* SiH3(NiPr2) adsorbate on a clean GaAs(110) substrate, molecularly adsorbed at 0.74 per nm²: r2SCAN+rVV10 shortest adsorbate–surface H–Ga distance 1.88 Å, largest Δd(Si-H) on adsorption 0.073 Å, largest Δd(Si-N) on adsorption -0.020 Å